{"formula": "cubic Au3VTe4", "sg": "P-43m", "xc": "AK13", "hole eff. mass (directional harmonic avg.) [m₀]": 0.410}
{"formula": "Sr4SbAs3H4", "sg": "Cm", "xc": "r²SCAN", "hole eff. mass (directional harmonic avg.) [m₀]": 0.286, "maximum zone-centre phonon frequency ω_max of the modelled cell [1/cm]": 1994, "energy relative to the composition-weighted average of SrAsH and SrSbH in their P21/m forms [meV atom⁻¹]": 12.02}
{"formula": "Y3Sc2InN6", "sg": "C2/m", "xc": "GGA-PBEsol", "hole eff. mass (directional harmonic avg.) [m₀]": 0.451, "polycrystalline shear modulus in the Voigt-Reuss-Hill approximation [GPa]": 118.5, "Young's modulus E in the Hill approximation [GPa]": 291.3, "ν_VRH": 0.230, "polycrystalline longitudinal sound velocity [km/s]": 7.566}
{"formula": "orthorhombic RbNa2CuO2", "sg": "Pnnm", "xc": "LDA+U", "remark": "doubtful", "hole eff. mass (directional harmonic avg.) [m₀]": 3.094}
{"formula": "rhombohedral MgY2HfO6", "sg": "R-3", "xc": "WC", "hole eff. mass (directional harmonic avg.) [m₀]": 1.216}
{"formula": "Rb2KNaAu4Se2S2", "sg": "Imm2", "xc": "r²SCAN", "hole eff. mass (directional harmonic avg.) [m₀]": 0.889, "maximum zone-centre phonon frequency ω_max of the modelled cell [1/cm]": 327.4}
{"formula": "trigonal RbKZn2As2", "sg": "P-3m1", "xc": "revTPSS", "hole eff. mass (directional harmonic avg.) [m₀]": 0.099}
{"formula": "monoclinic KLaTi2O6", "sg": "C2/m", "xc": "LMBJ", "hole eff. mass (directional harmonic avg.) [m₀]": 1.918}
{"formula": "Ge2BO3Br", "sg": "P321", "xc": "r²SCAN", "hole eff. mass (directional harmonic avg.) [m₀]": 1.212}
{"formula": "tetragonal Cs2NaAlBrF5", "sg": "I4mm", "xc": "GGA-PBEsol", "remark": "doubtful", "hole eff. mass (directional harmonic avg.) [m₀]": 1.030}
{"formula": "orthorhombic Mg2GeO4 (magnesium orthogermanate)", "sg": "Cmc21", "xc": "SCAN+rVV10", "hole eff. mass (directional harmonic avg.) [m₀]": 1.727}
{"formula": "cubic K2NaP", "sg": "F-43m", "xc": "GGA-PBEsol", "hole eff. mass (directional harmonic avg.) [m₀]": 0.432, "polycrystalline shear modulus in the Voigt-Reuss-Hill approximation [GPa]": 7.38, "Young's modulus E in the Hill approximation [GPa]": 19.77, "C11 [GPa]": 29.86, "C12 [GPa]": 16.06}
{"formula": "rhombohedral InGa2AlO6", "sg": "R-3", "xc": "DFT-LDA", "hole eff. mass (directional harmonic avg.) [m₀]": 1.810}
{"formula": "monoclinic HfPbGe2O8", "sg": "C2/m", "xc": "r²SCAN-L", "hole eff. mass (directional harmonic avg.) [m₀]": 1.745}
{"formula": "trigonal PSCl", "sg": "P3m1", "xc": "DFT-LDA", "hole eff. mass (directional harmonic avg.) [m₀]": 0.753}
{"formula": "orthorhombic ScPb2TaO6", "sg": "Amm2", "xc": "MS1", "hole eff. mass (directional harmonic avg.) [m₀]": 0.620}
{"formula": "trigonal InAlN2", "sg": "P3m1", "xc": "PBEsol+D3(BJ)", "hole eff. mass (directional harmonic avg.) [m₀]": 0.401}
{"formula": "ScInGaN3", "sg": "P3m1", "xc": "TM", "hole eff. mass (directional harmonic avg.) [m₀]": 0.666}
{"formula": "tetragonal KTaP2", "sg": "I-42d", "xc": "WC", "hole eff. mass (directional harmonic avg.) [m₀]": 0.590}
{"formula": "orthorhombic AgBiSBr2", "sg": "Cmcm", "xc": "DFT-LDA", "hole eff. mass (directional harmonic avg.) [m₀]": 0.633}
{"formula": "Ca6AlGa3As8", "sg": "P1", "xc": "GGA-PBEsol", "hole eff. mass (directional harmonic avg.) [m₀]": 0.202, "polycrystalline shear modulus in the Voigt-Reuss-Hill approximation [GPa]": 29.99, "Young's modulus E in the Hill approximation [GPa]": 75.44, "maximum zone-centre phonon frequency ω_max of the modelled cell [1/cm]": 341.4, "energy relative to the composition-weighted average of Ca3Al2As4 and Ca3Ga2As4 in their C2/c forms [meV atom⁻¹]": 0.098, "ν_VRH": 0.258}
{"formula": "hexagonal Rb2NaP", "sg": "P63/mmc", "xc": "DFT-LDA", "remark": "doubtful", "hole eff. mass (directional harmonic avg.) [m₀]": 1.047}
{"formula": "rhombohedral CdPb3SeTe3", "sg": "R3m", "xc": "GGA-PBEsol", "hole eff. mass (directional harmonic avg.) [m₀]": 0.221}
{"formula": "CsLiS2", "sg": "Imm2", "xc": "GGA-PBEsol", "remark": "doubtful", "hole eff. mass (directional harmonic avg.) [m₀]": 1.230}
{"formula": "Mg2Zn3S4Se", "sg": "I-4m2", "xc": "r²SCAN+D4", "hole eff. mass (directional harmonic avg.) [m₀]": 0.535}
{"formula": "tetragonal Na2ZnSnS4", "sg": "I-42m", "xc": "r²SCAN", "hole eff. mass (directional harmonic avg.) [m₀]": 1.580}
{"formula": "orthorhombic Mg4CdSSe4", "sg": "Imm2", "xc": "r²SCAN+D3(BJ)", "hole eff. mass (directional harmonic avg.) [m₀]": 0.551}
{"formula": "trigonal RbAlGeBr6", "sg": "P312", "xc": "MS0", "remark": "doubtful", "hole eff. mass (directional harmonic avg.) [m₀]": 4.843}
{"formula": "Mg4SnSiO8", "sg": "F-43m", "xc": "GGA-PBEsol", "remark": "doubtful", "hole eff. mass (directional harmonic avg.) [m₀]": 3.393}
{"formula": "CdHgZn2S4", "sg": "P-42m", "xc": "GGA-PBEsol", "hole eff. mass (directional harmonic avg.) [m₀]": 0.247, "polycrystalline shear modulus in the Voigt-Reuss-Hill approximation [GPa]": 23.83, "Young's modulus E in the Hill approximation [GPa]": 64.13, "C11 [GPa]": 86.33, "C12 [GPa]": 58.64}
{"formula": "tetragonal Zn3WN4", "sg": "I-42m", "xc": "EV93", "remark": "doubtful", "hole eff. mass (directional harmonic avg.) [m₀]": 0.896}
{"formula": "Cd2Zn2STe3", "sg": "P3m1", "xc": "HLE16", "hole eff. mass (directional harmonic avg.) [m₀]": 0.438}